Al₄FeMn (P4/mmm); PBEsol+DMFT; largest screened d-shell local moment in the paramagnetic phase 1.058 μ_B; max. instantaneous d moment 2.087 μ_B; quasiparticle mass enhancement 2.212
GaAl₄Mn₂Ge (P-6m2), 1 + 1 superlattice; PBEsol+DMFT; largest screened d-shell local moment in the paramagnetic phase 0.921 μ_B; max. instantaneous d moment 2.078 μ_B; quasiparticle mass enhancement 1.665
Pd (Im-3m); PBEsol+DMFT; largest screened d-shell local moment in the paramagnetic phase 0.093 μ_B; max. instantaneous d moment 0.728 μ_B; quasiparticle mass enhancement 1.219
Al₂ZnCoSc₄ (R-3m); PBEsol+DMFT; largest screened d-shell local moment in the paramagnetic phase 0.603 μ_B; max. instantaneous d moment 1.566 μ_B; quasiparticle mass enhancement 1.479
TiNbCo4 (F-43m), 1 + 1 superlattice; PBEsol+DMFT; largest screened d-shell local moment in the paramagnetic phase 0.275 μ_B; max. instantaneous d moment 1.770 μ_B; quasiparticle mass enhancement 1.431
wolframite-type MnMoO4 (P2/c); PBEsol+DMFT; largest screened d-shell local moment in the paramagnetic phase 4.751 μ_B; max. instantaneous d moment 4.778 μ_B
Cu₂PbO₃ (Pmmn); PBEsol+DMFT; largest screened d-shell local moment in the paramagnetic phase 0.794 μ_B; max. instantaneous d moment 0.923 μ_B
CoNiSi2 (Pmm2), 1 + 1 superlattice; PBEsol+DMFT; largest screened d-shell local moment in the paramagnetic phase 0.222 μ_B; max. instantaneous d moment 1.343 μ_B; quasiparticle mass enhancement 1.391
ZnMnSr₂O₂SeS (P3m1), 1 + 1 superlattice; PBEsol+DMFT; largest screened d-shell local moment in the paramagnetic phase 4.783 μ_B; max. instantaneous d moment 4.806 μ_B
Zn₂IrRuMg₂ (Amm2), 1 + 1 superlattice; PBEsol+DMFT; largest screened d-shell local moment in the paramagnetic phase 0.337 μ_B; max. instantaneous d moment 1.388 μ_B; quasiparticle mass enhancement 1.347
AuPt₈NiRu₂ (Pmm2), 1 + 1 superlattice; PBEsol+DMFT; largest screened d-shell local moment in the paramagnetic phase 0.437 μ_B; max. instantaneous d moment 1.666 μ_B; quasiparticle mass enhancement 1.270
Ni₃Co₃Ir₄ (P4/mmm), 1 + 1 superlattice; PBEsol+DMFT; largest screened d-shell local moment in the paramagnetic phase 0.697 μ_B; max. instantaneous d moment 1.622 μ_B; quasiparticle mass enhancement 1.630
FeNiCo6Al4 (Pmmm), 1 + 1 superlattice; PBEsol+DMFT; largest screened d-shell local moment in the paramagnetic phase 2.529 μ_B; max. instantaneous d moment 2.760 μ_B
CoTi (Pm-3m); PBEsol+DMFT; largest screened d-shell local moment in the paramagnetic phase 0.426 μ_B; max. instantaneous d moment 1.625 μ_B; quasiparticle mass enhancement 1.586
Fe₂VSi (F-43m); PBEsol+DMFT; largest screened d-shell local moment in the paramagnetic phase 1.980 μ_B; max. instantaneous d moment 2.355 μ_B
Co₃Ir₂ (I4/mmm); PBEsol+DMFT; largest screened d-shell local moment in the paramagnetic phase 0.643 μ_B; max. instantaneous d moment 1.594 μ_B; quasiparticle mass enhancement 1.774
RhNiCs₂S₄ (P2/m), 3 + 3 superlattice; PBEsol+DMFT; largest screened d-shell local moment in the paramagnetic phase 0.747 μ_B; max. instantaneous d moment 1.219 μ_B
A15 SnV₃; PBEsol+DMFT; largest screened d-shell local moment in the paramagnetic phase 0.417 μ_B; max. instantaneous d moment 1.960 μ_B; quasiparticle mass enhancement 1.433
NbMoB4 (P6/mmm), 1 + 1 superlattice; PBEsol+DMFT; largest screened d-shell local moment in the paramagnetic phase 0.142 μ_B; max. instantaneous d moment 1.742 μ_B; quasiparticle mass enhancement 1.093
CuCo₂ (I4/mmm); PBEsol+DMFT; largest screened d-shell local moment in the paramagnetic phase 0.838 μ_B; max. instantaneous d moment 1.611 μ_B; quasiparticle mass enhancement 2.413
AuCoCaSi₂ (I-4m2); PBEsol+DMFT; largest screened d-shell local moment in the paramagnetic phase 0.601 μ_B; max. instantaneous d moment 1.456 μ_B; quasiparticle mass enhancement 1.860
AlNiCoTa (R-3m), 2 + 2 superlattice; PBEsol+DMFT; largest screened d-shell local moment in the paramagnetic phase 0.408 μ_B; max. instantaneous d moment 1.455 μ_B; quasiparticle mass enhancement 1.544
GaAlTi₄O₂ (P-6m2), 1 + 1 superlattice; PBEsol+DMFT; largest screened d-shell local moment in the paramagnetic phase 0.186 μ_B; max. instantaneous d moment 1.604 μ_B; quasiparticle mass enhancement 1.265
CoIn2 (P4/mmm); PBEsol+DMFT; largest screened d-shell local moment in the paramagnetic phase 0.221 μ_B; max. instantaneous d moment 1.403 μ_B; quasiparticle mass enhancement 1.408